Calculated properties

At the DFT (PBE) level, the alpha-quartz silicon dioxide(0001) surface (No. 152) (5.5 Å film) shows a surface energy of 2.17 J m-2. In the lab, SiO2 (quartz, P3121) shows a mean surface energy of 0.78 J/m² (powder).
According to HSE06 hybrid DFT, a neutral zirconium vacancy (VZr) in tetragonal HfZrSi₂O₈ (No. 82) (60-atom cell) has a calculated largest energy gap near the Fermi level of 3.823 eV, a calculated gap between the highest occupied and lowest unoccupied levels of 1.721 eV, a total magnetic moment per cell of 4 μ_B and a largest local magnetic moment (spin contribution) of 0.455 μ_B.
At the r2SCAN meta-GGA level, the rock-salt hafnium monocarbide(110) surface (8.2 Å film) shows a work function φ of 3.72 eV. Experiment gives HfC (Fm-3m) a work function of 3.3 eV (approximate value).
According to PBE+D3(BJ), a neutral F interstitial in Sn2GeSe6 (C2/m) (27-atom cell, from the pure elements) has an E_form of -2.09 eV.
According to DFT (PBEsol), the (110) surface of TaNbC2 (P4/mmm) (6.7 Å film) has an avg. NN distance r_NN of 2.151 angstrom, a z_max − z_min of the slab's atomic positions of 4.614 angstrom and a minimum interatomic distance of 2.070 angstrom.
According to DFT (PBEsol), the orthorhombic Zr₄CrN₅(010) surface (No. 71) (6.8 Å film) has a surface energy of 1.48 J m-2.
According to PBE+D3(BJ), tetragonal CdHgI₄ (No. 115) has a calculated largest energy gap near the Fermi level of 1.490 eV and a calculated gap between the highest occupied and lowest unoccupied levels of 1.490 eV.
According to rVV10, a sheet of BN (P-6m2) (4 layers) has an avg. NN distance r_NN of 1.455 angstrom, a separation of the outermost nuclei along the surface normal of 9.943 angstrom and an average interlayer spacing of 3.314 angstrom.
According to DFT-LDA, a sheet of 1T-SnSe2 (P-3m1) (3 layers) has a VBM depth below vacuum of 6.12 eV.
At the DFT (PBEsol) level, the neutral hydrogen self-interstitial (Hᵢ) in monoclinic sodium hydrogen sulfide (No. 11) (36-atom cell, from the pure elements) shows an E_form of 1.86 eV.
According to vdW-DF-cx, the (010) surface of Na2CoGaO4 (C2/m) (4.4 Å film) (remark: doubtful: it includes the strain energy of another functional's geometry) has a surface energy of 1.70 J m-2.
According to PW91, a titanium dopant on a hafnium site (TiHf) in cubic Laves phase HfZn₂ (1 in 8) (remark: doubtful) has an average DOS within approximately ±0.4 eV of the Fermi level of 0.912 states/eV per atom.